Computed values

the RPA on a reaction (on r2SCAN's orbitals, with some energies from r2SCAN) gives MoMnP [Pnma] (remark: from its rivals) a RPA average voltage vs. Li down to 0.05 V of 0.58 V.

r2SCAN predicts that Ti$_{5}$Al$_{2}$C$_{3}$ MAX phase has a shear modulus G of 132 GPa and a Young's modulus of 309 GPa.

r2SCAN predicts that NbRuBe4 [F-43m] has a formation energy from the elements of -0.43 eV atom⁻¹.

r2SCAN+U gives V2O3 [Ibca] (remark: the magnetic order is undecided) a highest magnetic moment on any atom of 1.54 μB, a net magnetization of 0.00 T and an energy by which FM order is favored over the best competing order of -3 meV per magnetic atom. As measured, V2O3 (monoclinic, C2/c) has an ordered moment of 1.2 μB (for V, neutron diffraction).